DFT results

gas-phase reaction Li(OEt) → LiH + MeCHO by CCSD(T)//PBE0-D3(BJ) (remark: not checked against measurements) → enthalpy of reaction at 298 K 209.4 kJ/mol
MeNH2 adsorbed on α-cristobalite SiO2(101) with 2.4 OSiMe3 and 2.4 OH per nm², coverage 0.61 per nm², intact by r2SCAN+rVV10 (remark: not checked against measurements; distant slab atoms move, so it may depend on the cell's size; one of several forms of this termination) → E_ads (negative for stable adsorption) -0.82 eV
hydrogen-passivated Si(100)-2×1 surface with a single H on every dimer atom, Cl atom (bonded to Ga; one of 3 alike) of intact adsorbed GaCl3, coverage 0.85 per nm² by r2SCAN+rVV10 (remark: at best metastable, as a reacted form is lower) → Cl-Ga bond distance 2.14 Å, vertical offset Δz from the highest non-H atom of the pre-adsorption surface 2.1 Å
SiO2/strained-Si0.75Ge0.25(110) (in-plane lattice constant of Si), O vacancy (charge 0; 5.5 Å into the amorphous SiO2 from the interface; nearest its centre are Si at 1.3 Å, Si at 1.4 Å and O at 2.4 Å) in a stack by PBEsol on HSE06 geometries (remark: atoms' shifts narrowly missed their lab check; one small model of the interface) → defect-induced initial-state O 1s core-level shift for one atom 3.2 Å from the defect center 0.07 eV, defect-induced initial-state O 1s core-level shift for one atom 3.5 Å from the defect center 0.05 eV, initial-state Si 2p BE shift due to the defect for the atom with the lower of 2 distinct values 3.8 Å from its center 0.02 eV, defect-induced Si 2p XPS binding energy shift in the initial-state approximation for the one atom of the higher-valued of 2 types located 3.8 Å from the center of the defect 0.08 eV, initial-state Si 2p BE shift due to the defect for the atom with the lower of 2 distinct values 4.0 Å from its center 0.03 eV, defect-induced ΔE_B(Si 2p) (initial state, averaged over 2 atoms 4.0 Å from the defect center, higher of 2 distinct values there) 0.10 eV
V_O with added N near the a-Al2O3/a-InGaZn4O7 interface, 1.9 Å into the amorphous Al2O3 from interface 1 by r²SCAN (remark: one site in one model; a metastable level in HSE06; the same calculation in HSE06 missed its lab check) → +1/0 CTL referenced to the VBM of amorphous InGaZn4O7 0.69 eV
IrBr(CO)3 → IrBr(CO)2 + CO (gas phase) by B2GP-PLYP-D3(BJ)//ωB97X-D3(BJ) (remark: not checked against measurements) → D_0 1.57 eV
monoclinic HfO2 (space group P21/c), Cu on Hf's site, charge -3, atom: O with 2 Hf at 1.95 to 2.02 Å and 1 Cu at 1.97 Å, 2.0 Å from the defect by PBEsol ΔSCF on r2SCAN geometries (remark: such values missed their lab check) → O 1s binding energy shift with respect to the corresponding site in the pristine bulk -0.93 eV, O 1s core-level binding energy shift relative to the average over O sites in the perfect crystal -1.17 eV
2L WSe2 (3R, AbA/BcB), under a vertical pressure of 0.5 GPa, sites lettered from the bottom, anions in capitals by HSE06 on r2SCAN+rVV10 geometries (remark: not checked against measurements) → VB1–VB2 splitting at K 59 meV, avg. ESP at upper-layer atoms minus avg. ESP at lower-layer atoms -50.2 mV
MoO2Cl2 adsorbed on Mo(110) precovered with 8.0 Cl per nm², 1.12 nm² cell by optB88-vdW//rev-vdW-DF2 (remark: the same calculation in rev-vdW-DF2 missed its lab check on clean surfaces; the layer rearranges into a higher form than its reference, and a lower one may exist; it may split as it lands) → change in E_ads with respect to the pristine surface (positive = less strongly bound) 3.56 eV
amorphous InGaO_x (In/Ga = 1/1), metal with a share of the trapped electrons at an O vacancy holding one H (charge -1; with two electrons trapped on metals) by r2SCAN ΔSCF (remark: not checked against measurements; a learned potential made the glass; some sites may ionize in a larger cell; most sites are probably less stable than at charge +1) → 1σ spread of the Ga 2p core-level binding-energy shift over 4 sites where that atom is Ga 0.06 eV, 1σ spread of the In 3d core-level binding-energy shift over 13 sites where that atom is In 0.32 eV
bilayer-stepped 4H-SiC(0001), otherwise H-saturated, reaction F* + H* → HF(g) (recombinative desorption) at an atom of a step's edge and a top atom bonded to it (C-F and Si-H), 2.62 nm² cell by HSE06-D3(BJ)//r2SCAN+rVV10 (remark: r2SCAN+rVV10 missed its lab check on barriers) → energy barrier 3.40 eV, reverse barrier height with respect to the products in their adsorbed state 2.67 eV
bare Cu(111) versus β-Si3N4(0001) with 6.0 Si-H and 6.0 NH per nm², initial uptake of HfCl4 with no inhibitor, precursor at 10 Pa by transition-state theory on r2SCAN+rVV10 (no better than guessing on published processes) (remark: this method missed its lab check on sticking probabilities; first steps on ideal surfaces, not a film's selectivity; the limits are for a further step that takes 1 s or no time; this approach missed its lab check on selectivity; uptake on H-terminated Si3N4 may be too low) → lower limit of log10 of the uptake rate on Cu(111) over that on H-terminated Si3N4 (150 °C) 14.3, lower limit of log10 of the uptake rate on Cu(111) over that on H-terminated Si3N4 (250 °C) 9.5, lower limit of log10 of the uptake rate on Cu(111) over that on H-terminated Si3N4 (350 °C) 6.2, upper limit of log10 of the uptake rate on Cu(111) over that on H-terminated Si3N4 (150 °C) 24.3, upper limit of log10 of the uptake rate on Cu(111) over that on H-terminated Si3N4 (250 °C) 20.6, upper limit of log10 of the uptake rate on Cu(111) over that on H-terminated Si3N4 (350 °C) 18.1